Simulation summary

| formula | space group | case | theory | remark | result |
|---|---|---|---|---|---|
| rhombohedral Ba2Ga2SrZn2 | R-3m | - | r2SCAN | - | density of states within about 0.4 eV of the Fermi level 0.776 states/eV per atom |
| rhombohedral CMoTi | R3m | V_Ti⁰ defect (site 1 of 2), 24-atom supercell | PBEsol | - | density of states within about 0.4 eV of the Fermi level 0.723 states/eV per atom |
| hexagonal AgAl3Ta2 | P6_3/mmc | V_Ag⁰ defect, 36-atom supercell | r2SCAN | - | density of states within about 0.4 eV of the Fermi level 0.271 states/eV per atom |
| gupeiite (Fe3Si) | - | Mo_Fe defect (next to 4 Fe and 4 Si), Mo doping level: 16.7% | mBEEF | - | density of states within about 0.4 eV of the Fermi level 0.729 states/eV per atom; spin polarisation near the Fermi level -16.57 %; net spin moment of the cell 10.09 μB; largest spin moment on one atom 2.375 μB |
| hexagonal Sc5Si3 | P6_3/mcm | Gd_Sc defect (8-fold site), 1 of 20 replaced | HSE06 | - | density of states within about 0.4 eV of the Fermi level 0.421 states/eV per atom; spin polarisation near the Fermi level 5.79 %; net spin moment of the cell 8.397 μB; largest spin moment on one atom 7.253 μB |
| Y2C | Fd-3m | - | HSE06 | - | density of states within about 0.4 eV of the Fermi level 0.574 states/eV per atom |
| monoclinic ordered Sn0.5Ge2.5C | Cm | Al_C defect (next to 2 Ge and 2 Sn), 1 of 8 replaced | HISS | - | density of states within about 0.4 eV of the Fermi level 0.124 states/eV per atom |
| rhombohedral Mo5Ta2 | R-3m | V_Mo⁰ defect (next to 2 Mo and 6 Ta), 28-atom supercell | r2SCAN+SOC | - | density of states within about 0.4 eV of the Fermi level 0.576 states/eV per atom |
| MnCo2InN | P2/m | Bi substituting for In, 1 in 6 | LDA | not the ground state | density of states within about 0.4 eV of the Fermi level 1.143 states/eV per atom; spin polarisation near the Fermi level -23.96 %; net spin moment of the cell 22.34 μB; largest spin moment on one atom 2.314 μB |
| trigonal Ba3FeNb2O9 | P-3m1 | - | PBEsol | - | density of states within about 0.4 eV of the Fermi level 0.179 states/eV per atom; spin polarisation near the Fermi level -98.93 %; shear modulus (Hill average) 80.77 GPa; Young's modulus (Hill average) 206.5 GPa; elastic constant C11 268.8 GPa; elastic constant C12 101.7 GPa |
| monoclinic CuNi3 | C2/m | - | PBEsol | - | density of states within about 0.4 eV of the Fermi level 1.346 states/eV per atom; spin polarisation near the Fermi level -53.10 %; largest spin moment on one atom 0.539 μB |
| tetragonal AsYZr | P4/nmm | - | WC | - | density of states within about 0.4 eV of the Fermi level 0.812 states/eV per atom |